## ScTi2Pt3 (P2/m)
r²SCAN results
states at the Fermi level per eV per atom of its element (Sc 3d): 0.42
states at the Fermi level per eV per atom of its element (Ti 3d): 1.00
states at the Fermi level per eV per atom of its element (Pt 5d): 0.18

## NiRhO₄ (I4₁md, tetragonal)
r²SCAN+U results
width of hyperbolic range: 0.00 eV
mean interband ε2 from 800 to 2500 nm: 26

## RaMn₂F₆ (P3̄1m, trigonal)
r²SCAN+U results
mean spins with what they induce (Mn): 5 μB

## Zr₂Nb₃Ge₄ (P2₁/c, monoclinic)
r²SCAN results
mean Bader charge (Zr): 1.42 e
mean Bader charge (Nb): 0.79 e
mean Bader charge (Ge): -1.30 e

## Ba₂HfVS₆ (Fm3̄m, cubic)
r²SCAN results
field gradient Vzz (Ba): 0.00 ×10²¹ V/m²
field gradient Vzz (Hf): 0.00 ×10²¹ V/m²
field gradient Vzz (V): 0.00 ×10²¹ V/m²
field gradient Vzz (S): 3.54 ×10²¹ V/m²
field gradient's asymmetry (S): 0.00
quadrupole coupling size (S): 5.94 MHz

## Na₂NpPuCl₈ (P2/m, monoclinic)
r²SCAN+rVV10 results
net magnetic moment: 0.8 μB per atom

## Ba8ZnSn2 (C2/m)
r²SCAN results
electrons per atom (filled shells, Sn 5p): 4.4
band centre from the Fermi level (filled shells, Sn 5p): -1.42 eV

## Sc₄AsSeS₂ (P2/m, monoclinic)
r²SCAN results
states at the Fermi level per eV per atom of its element (Sc 3d): 0.81
states at the Fermi level per eV per atom of its element (As 4s): 0.004
states at the Fermi level per eV per atom of its element (As 4p): 0.076
states at the Fermi level per eV per atom of its element (Se 4p): 0.078
states at the Fermi level per eV per atom of its element (S 3p): 0.045